Computed values

Within hybrid DFT (HSE06), tetragonal Ba4CaTe5 (space group I4/mmm, tetragonal) (in the Sr4CaTe5 lattice) is found to have a calculated smallest valence-to-conduction band gap at the same k-point of 1.912 eV.